DFT results

Calculations on a (10-10) slab of Y-Fe-Sn compound Y6FeSn2 (P-62m) (13.9 Å film) with HSE06 (remark: doubtful: it includes the strain energy of another functional's geometry) yield a surface energy σ of 1.16 J/m2.
Calculations on a (1 0 0) slab of Ta-Mo compound Ta3Mo5 (I4/mmm) (9.0 Å film) with HSE06 (remark: doubtful: it includes the strain energy of another functional's geometry) yield a surface energy σ of 3.09 J/m2.
With r²SCAN, we obtain for a (1 1 0) slab of Al2NP (Pmc21) (15.1 Å film) a surface energy σ of 0.93 J/m2.
With LDA, we obtain for a (11-20) slab of potassium scandium oxide KScO2 (P63/mmc) (6.4 Å film) (remark: doubtful: it includes the strain energy of another functional's geometry) a surface energy σ of 1.12 J/m2.
With LAK, we obtain for a (1 0 0) slab of Br2ORb4 (I4/mmm) (8.1 Å film) (remark: doubtful: it includes the strain energy of another functional's geometry) a surface energy σ of 0.20 J/m2.
With PET-MAD-S 1.6 (machine-learned potential), we obtain for a (11-20) slab of BaF6Si (R-3m) (10.8 Å film) a surface energy σ of 0.34 J/m2.
Calculations on a (11-20) slab of chromium vanadium molybdenum nitride CrV2MoN4 (P3m1) (4.1 Å film) with PET-OMat-S (machine-learned potential) yield a surface energy σ of 2.50 J/m2.
With HSE06, we obtain for a (11-20) slab of ClCsF6 (R-3) (7.9 Å film) a surface energy σ of 0.02 J/m2.
Calculations on a (1 0 0) slab of zirconium titanium silicide Zr2TiSi2 (P4/mbm) (13.6 Å film) with PBEsol yield a surface energy σ of 2.55 J/m2.
Calculations on the (11-20) surface of YInSn (P3m1) (11.4 Å film) with HSE06 (remark: doubtful: it includes the strain energy of another functional's geometry) yield a surface energy σ of 0.53 J/m2.
Calculations on a (0 0 1) slab of gold copper germanide Au4Cu4Ge (I4/mmm) (3.8 Å film) with PET-MAD-S 1.6 (machine-learned potential) yield a surface energy σ of 1.17 J/m2.
Calculations on a (0 1 0) slab of ordered AlP0.25As0.25Sb0.5 (Cm) (4.1 Å film) with MACE-MPA-0 (machine-learned potential) yield a surface energy σ of 0.51 J/m2.